Computed values

r2SCAN gives BaCdZn2F8 (P-1) a closest Zn–F contact distance of 1.94 Å, a closest Cd–F contact distance of 2.25 Å and a closest Ba–F contact distance of 2.57 Å.
r2SCAN predicts that YMg2S3 (P-3m1, trigonal) has an interband imaginary permittivity ε″ at 3 eV of 0.54 and an interband imaginary permittivity ε″ at 5 eV of 3.0.
r2SCAN gives BaZn2GeSi (I4mm, tetragonal) an incompressibility of 64 GPa.
r2SCAN gives Rh8Zn (I4/mmm) an interband imaginary permittivity ε″ at 3 eV of 15 and an interband imaginary permittivity ε″ at 5 eV of 5.0.
r2SCAN gives Mg4MnTa3N8 (R-3m, rhombohedral) a real part of the dielectric function at 633 nm of 5.7 and an optical dielectric constant (imaginary part, 633 nm) of 2.1.
r2SCAN shifted to the HSE06 gap gives Li5AmO6 (C2/m, monoclinic) a refractive index at 589 nm at 29° to the c axis of 2.37, a refractive index at 589 nm for light polarized along b of 2.40 and a refractive index at 589 nm for light polarized at 11° to a of 2.54.
r2SCAN+rVV10 gives CsHg2S2Cl (Pmmn, orthorhombic) a heat of formation of -0.83 eV atom⁻¹.
r2SCAN predicts that TiZnAl (P-6m2, hexagonal) has a titanium electric field gradient (Vzz) of -6.80 ×10²¹ V/m², a Ti-site field-gradient asymmetry parameter of 0.00, a Ti quadrupolar coupling constant CQ (absolute value) of 40.6 MHz, a highest-frequency Ti NQR line of 8.71 MHz, a zinc electric field gradient (Vzz) of 3.53 ×10²¹ V/m² and a Zn-site field-gradient asymmetry parameter of 0.00.
r2SCAN predicts that Pd14InTe (P4/mmm, tetragonal) has a L* value of 83, an a* (CIELAB colour) of 2, a yellowness (b*) of 2 and a C* of 3.
HSE06 predicts that LaGaBi2 (P6/mmm, hexagonal) has a calculated band gap of 0.00 eV.
r2SCAN+rVV10 gives Co2TeSeBr2 (Pmm2, orthorhombic) a calculated band gap of 0.00 eV.
r2SCAN predicts that TaCrCo (Amm2, orthorhombic) has a calculated band gap of 0.00 eV.